Computed values

Compound	Case	Functional	Remark	Thermochemical reaction threshold ΔE(0 K) [eV]
gas-phase dissociative ionization e⁻ + SiMe3(hfac) → SiMe3⁺ + hfac + 2 e⁻	hfac: hexafluoroacetylacetonato	PBE0-D3(BJ)//ωB97X-D3(BJ)	not checked against measurements	10.65
gas-phase dissociative ionization e⁻ + CoCp(C2Me2)(CO) → CoCp(C2Me2) + CO⁺ + 2 e⁻	C2Me2: 2-butyne	PBE0-D3(BJ)//ωB97X-D3(BJ)	not checked against measurements; the double hybrid and the other functionals disagree; a ground state's spin is unsure	14.78
gas-phase dissociative ionization e⁻ + La(NMe2)2(OH) → La(NMe2)(OH)⁺ + NMe2 + 2 e⁻	-	r2SCAN-D4//ωB97X-D3(BJ)	not checked against measurements	7.79
gas-phase dissociative electron attachment e⁻ + ScH(tBu)2 → Sc(tBu)2⁻ + H	-	ωB97M-V//ωB97X-D3(BJ)	not checked against measurements	2.55
gas-phase dissociative ionization e⁻ + Ge(OH)(OtBu) → Ge(OtBu) + OH⁺ + 2 e⁻	-	CCSD(T)//ωB97X-D3(BJ)	not checked against measurements	17.48
the gas-phase dissociative ionization e⁻ + BCl2(iPr-amd) → BCl2⁺ + iPr-amd + 2 e⁻	iPr-amd: N,N'-diisopropylacetamidinato	ωB97M-V//ωB97X-D3(BJ)	not checked against measurements	12.71
the gas-phase dissociative electron attachment e⁻ + ZnMe2(NHMe2) → ZnMe(NHMe2) + CH3⁻	-	CCSD(T)//ωB97X-D3(BJ)	not checked against measurements	3.17
gas-phase dissociative ionization e⁻ + Mo(NtBu)Cl → MoCl + NtBu⁺ (rearranged) + 2 e⁻	-	CCSD(T)//ωB97X-D3(BJ)	not checked against measurements; some of this molecule's thresholds have a large triples correction	11.13
gas-phase dissociative electron attachment e⁻ + AlCl2(OSiMe3) → AlCl(OSiMe3) + Cl⁻	-	CCSD(T)//ωB97X-D3(BJ)	not checked against measurements	1.53
the gas-phase dissociative ionization e⁻ + La(NMe2)2(OH) → La(NMe2)2 + OH⁺ + 2 e⁻	-	r2SCAN-D4//ωB97X-D3(BJ)	not checked against measurements	18.00
gas-phase ion-pair formation e⁻ + InMe(NMe2) → InMe⁻ + NMe2⁺ (rearranged) + e⁻	-	CCSD(T)//ωB97X-D3(BJ)	not checked against measurements	6.66
gas-phase dissociative ionization e⁻ + La(NH2)(OEt)2 → La(NH2)(OEt) + OEt⁺ (rearranged) + 2 e⁻	-	CCSD(T)//ωB97X-D3(BJ)	not checked against measurements	11.04
gas-phase dissociative ionization e⁻ + NbCl5(SMe2) → NbCl5 + Me2S⁺ + 2 e⁻	-	PBE0-D3(BJ)//ωB97X-D3(BJ)	not checked against measurements	9.33
gas-phase dissociative ionization e⁻ + Fe(CO)3(thf) → Fe(CO)2(thf) + CO⁺ + 2 e⁻	thf: tetrahydrofuran	PBE0-D3(BJ)//ωB97X-D3(BJ)	not checked against measurements	15.48
gas-phase dissociative electron attachment e⁻ + FeCpMe(CO)2 → FeCpMe(CO)⁻ + CO	-	PBE0-D3(BJ)//ωB97X-D3(BJ)	not checked against measurements; the double hybrid and the other functionals disagree	0.34
gas-phase dissociative ionization e⁻ + TeMe(NiPr2) → TeMe⁺ + NiPr2 + 2 e⁻	-	B2GP-PLYP-D3(BJ)//ωB97X-D3(BJ)	not checked against measurements	10.02
the gas-phase dissociative ionization e⁻ + Pt(allyl)2 → Pt(allyl) + allyl⁺ + 2 e⁻	-	CCSD(T)//ωB97X-D3(BJ)	not checked against measurements	12.19
gas-phase dissociative electron attachment e⁻ + CrCpF → CrCp + F⁻	-	PBE0-D3(BJ)//ωB97X-D3(BJ)	not checked against measurements	2.35
the gas-phase dissociative ionization e⁻ + PdCp2 → PdCp + Cp⁺ + 2 e⁻	-	ωB97M-V//ωB97X-D3(BJ)	not checked against measurements; a ground state's spin is unsure; a structure keeps a stray imaginary mode	10.63
the gas-phase dissociative ionization e⁻ + NbF4(NHMe) → NbF4⁺ + NHMe + 2 e⁻	-	CCSD(T)//ωB97X-D3(BJ)	not checked against measurements	11.63
the gas-phase dissociative ionization e⁻ + WCl5(thf) → WCl5 + THF⁺ + 2 e⁻	thf: tetrahydrofuran	ωB97M-V//ωB97X-D3(BJ)	not checked against measurements	10.32
the gas-phase dissociative electron attachment e⁻ + BMe2(acac) → BMe2 + acac⁻	acac: acetylacetonato	ωB97M-V//ωB97X-D3(BJ)	not checked against measurements	2.95
electron-induced fragmentation of Mn(OH)(Me-amd) vapor into Mn(OH)⁺ + Me-amd + 2 e⁻	Me-amd: N,N'-dimethylacetamidinato	PBE0-D3(BJ)//ωB97X-D3(BJ)	not checked against measurements	11.18
gas-phase dissociative electron attachment e⁻ + Mg(OH)(OtBu) → Mg(OtBu) + OH⁻	-	CCSD(T)//ωB97X-D3(BJ)	not checked against measurements	2.92